Simulation summary

## Y3ScS6 (R-3)
r2SCAN+rVV10 results
bulk modulus: 74 GPa

## Sc4Te4Se (C2/m)
r2SCAN+rVV10 results
G-modulus: 38 GPa
Young's modulus: 92 GPa

## L21 Pd2MnAl
r2SCAN meta-GGA results
E_f: -0.72 eV/atom

## TeSe5 (C2)
r2SCAN meta-GGA results
calculated Kane parameter Ep for the transition across the lowest direct bandgap: 1.95 eV

## Cu2MgSnTe4 (I-42m)
r2SCAN meta-GGA results
E_f: -0.38 eV/atom

## CaRhSi2 (Cmcm), (100) surface
r2SCAN meta-GGA results
surface energy γ: 1.23 J m-2

## olivine-type BeAl2O4
r2SCAN, quasi-harmonic to first order results
r2SCAN-calculated average linear thermal expansivity at T = 300 K: 5.7 10⁻⁶/K
linear thermal expansivity α averaged from 300 K to 1000 K using the r2SCAN meta-GGA: 8.0 10⁻⁶/K
r2SCAN Grüneisen parameter γ at 300 K: 1.29
constant-volume thermal pressure coefficient at 300 K from the r2SCAN functional: 3.90 MPa/K
experimental value: linear thermal expansion coefficient 6.5 10⁻⁶/K (single crystal), Grüneisen parameter 1.272 (olivine, 298 K, ultrasonic pulse)

## CsHg3Bi (Cmcm)
r2SCAN+rVV10 results
bulk modulus: 29 GPa

## BaSr3O4 (Pm-3m)
G₀W₀@r2SCAN results
G₀W₀ onset energy for fast impact ionization by hot electrons: 10.0 eV
calculated G₀W₀ bandgap Eg entering the impact ionisation rates: 4.65 eV
onset energy of fast impact ionization for holes (G0W0): 10.0 eV
one-shot GW lifetime of electrons 15 eV above the bottom of the conduction band: 1.05 fs

## antiperovskite Ca3BiN (Pm-3m), temperature: 300, grain: 50, mass of: Bi, mass: 118.7
Boltzmann equation in r2SCAN, with Bi's mass set to 118.7 results
direction-averaged κL (50 nm grains, 300 K, r²SCAN phonon BTE, one element's mass changed): 4.36 W/(m·K)

## Sr3Ag (Cmcm)
r2SCAN meta-GGA results
remark: the magnetic order is undecided
maximum magnetic moment on an individual atom: 0.02 Bohr magnetons
μ0M: 0.01 T
Fermi-level spin polarization magnitude: 4 %

## zinc-blende InP (F-43m), (331) surface
r2SCAN+rVV10 results
remark: may be polar
surface energy γ: 1.11 J m-2
experimental value: InP (F-43m): surface energy 0.86 J/m² (single crystal, (110) face, indentation bend fracture)

## CeSCl (Pbca)
HSE06+D3 results
remark: the magnetic order is undecided
maximum magnetic moment on an individual atom: 0.98 Bohr magnetons
μ0M: 0.15 T
E(lowest non-FM order) − E(FM): 0.0 meV per magnetic atom

## La2CdGe3 (Pnma)
r2SCAN meta-GGA results
density: 6.67 g cm⁻³
signed distance to the hull of all other phases (positive above): -7 meV per atom
cohesive energy per atom: 4.20 eV/atom
total DOS at the Fermi energy: 0.15 per eV per atom

## wurtzite CdSe (P63mc)
r2SCAN+rVV10 results
E_f: -0.73 eV/atom
experimental value: formation enthalpy -146.2 kJ/mol (α, 298.15 K, vapour pressure)

## MnFe4Ga (P-3m1)
r2SCAN meta-GGA results
hyperbolic bandwidth: 0.00 eV
chroma C*: 6
CIELAB L*: 78
CIELAB red–green component: 3
b* value: 5
minimum principal-axis plasma energy ħω_p,min: 4.89 eV

## TiCuSn (P63mc)
r2SCAN+rVV10 results
bulk modulus: 107 GPa

## Bi2ScS4Br (Pnma)
r2SCAN+rVV10 results
average volume per atom: 25.5 Å3/atom

## YB12 (Fm-3m)
phonons alone in r2SCAN, at 300 K results
r2SCAN electron mean free path at 300 K, including any spin-orbit correction: 22.1 nm
phonon-limited electrical resistivity at 300 K (r2SCAN, including any spin-orbit correction): 8.87 μΩ·cm

## Ru2FeSi (Fm-3m), (110) surface
DFT (PBEsol) results
E_vac − EF: 4.89 eV

## Au2As2P (C2/m)
r2SCAN meta-GGA results
magnetic moment: 0.00 Bohr magnetons per atom

## Mg2ZnTe3 (Cc)
r2SCAN+rVV10 results
phonon thermal conductivity κph in the direction where it is highest, from the Boltzmann equation with r2SCAN at 300 K: 10.67 W/(m·K)

## YScSe3 (Pnma), temperature: 600, bands: hse06, carriers: electrons, doping: 19
perturbation theory (r2SCAN) results
high-frequency dielectric constant used as input to AMSET: 8.6

## Cu6CrO8Cl (Fm-3m)
r2SCAN+U results
G-modulus: 56 GPa
Young's modulus: 151 GPa